First-principles data

formula & case & method & remark & shortest adsorbate–surface Co–F distance [Å] & largest Δr(Co–C) upon adsorption [Å] & largest change in C-C bond length on adsorption [Å] & largest Δr(C–O) upon adsorption [Å] \\
\hline
CoCp(CO)2 adsorbed on fluorinated rutile TiO2(110), with 5.2 terminal F and 5.2 bridging F per nm² & adsorbed as the whole molecule, 0.87 per square nanometre & r²SCAN+rVV10 & the gap nearly closes, so it's sensitive to the cell and method; the surface is metastable, as it has a lower form & 2.21 & 0.108 & 0.045 & -0.017 \\